NaLiTe2 in Pmma by r2SCAN+rVV10 -> maximum plasma frequency over all directions 9.06 eV, difference between the maximum and minimum plasma frequencies 7.60 eV
KCu3Te2 in C2/m, No. 12 by HSE06 -> computed min. direct gap 1.13 eV
NaAcGeS4 in P21 by PBEsol -> volume per atom 26 Å3/atom
BaAcSb in I4/mmm, No. 139 by PBEsol -> e-ph-limited resistivity at 300 K, minimised over current direction 71.54 μΩ cm, resistivity anisotropy ρ_max/ρ_min 4.47, resistivity due to phonon scattering at 77 K, calculated with Ziman's formula 22.24 μΩ cm, temperature coefficient of the phonon-limited resistivity at 300 K 0.34 % per K, τ_Drude(300 K) 9.1 fs, plasma frequency (PBEsol) 2.36 eV
Cs3CuAu2As2 in C2/m, No. 12, gap: HSE06, wavelength: 589, thickness: 500 by an independent-particle absorption spectrum (r2SCAN, shifted to HSE06's gap) -> computed optical absorption edge minus bandgap 0.08 eV, real part of the complex refractive index at 589 nm 3.25, birefringence Δn at 589 nm 0.574
PdGeS3 in C2/m by r2SCAN -> electronic part of the relative permittivity at the r²SCAN level 5.02
ScRh2In in Fm-3m by phonons alone in PBEsol, at 300 K -> electron mean free path λ (300 K) 38.9 nm
TiCo3 in I4/mmm, No. 139 by r2SCAN -> formation energy from the elements -0.1 eV per atom
Na4ZnPCl3 in P-3m1, No. 164 by r2SCAN+rVV10 -> formation energy from the elements -1.6 eV per atom
Dy2CoAs2 in P63/mmc, No. 194, without spin polarization by r2SCAN -> volume per atom 20 Å3/atom
MgGaSbSe in Pmn21 by PBE -> total magnetic moment per atom 0.0 μ_B/atom
LiRh in Pm-3m, No. 221 by r2SCAN -> volume per atom 12 Å3/atom